DFT results

r2SCAN ΔSCF on r2SCAN+rVV10 geometries predicts that a Cl atom (bonded to Ta; Cl-Ta 2.33 Å) of intact adsorbed TaCl5 on clean monoclinic HfO$_{2}$(001) surface (adsorbate coverage of 0.95 per nm²) (remark: its lab check passed, but had no case like this; the surface is metastable, as it has a lower form; at best metastable, as a reacted form is lower) has a BE(Cl 2p3/2) relative to E$_{vac}$ of the surface prior to adsorption (single-line experimental calibration) of 204.89 eV.
r2SCAN ΔSCF on r2SCAN+rVV10 geometries predicts that a Cl atom (bonded to Ta; 4.2 Å above the adsorbate-free surface's top heavy atom) of intact adsorbed TaCl5 on clean (101) face of TiO$_{2}$ in the anatase structure (adsorbate coverage of 0.86 per nm²) (remark: its lab check passed, but had no case like this) has a BE(Cl 2p3/2) relative to E$_{vac}$ of the surface prior to adsorption (single-line experimental calibration) of 203.83 eV.
r2SCAN ΔSCF on r2SCAN+rVV10 geometries gives a Cl atom (bonded to Sn; Cl-Sn 2.33 Å; one of 3 alike) of intact adsorbed SnCl4 on Si(100)-(2×1) with every dimer capped by one OH and one H, the OH groups aligned on one side of the row (adsorbate coverage of 0.85 per nm²) (remark: its lab check passed, but had no case like this; the surface is metastable, as it has a lower form; at best metastable, as a reacted form is lower; less sure, as electrons probably drifted into a level that the hole pulls down) a BE(Cl 2p3/2) relative to E$_{vac}$ of the surface prior to adsorption (single-line experimental calibration) of 203.85 eV.